Computed values

Compound & Method & Remark & Insulator density [g/cm³] & Insulator's optical permittivity \\
\hline
amorphous B2O3/Ge & r2SCAN & a learned potential made the glass; this method failed its lab check & 1.553 & 1.930 \\
amorphous Ga0.8Al0.2O0.91N0.39 on 4H-SiC & r2SCAN & a learned potential made the glass & 4.680 & 3.834 \\
amorphous La0.5Tb0.5O1.09N0.27 on Si & r2SCAN & a learned potential made the glass; this method failed its lab check & 6.780 & 4.569 \\
amorphous Hf0.7Al0.3O1.35N0.34/InP & r2SCAN & a learned potential made the glass; this method failed its lab check & 7.747 & 4.285 \\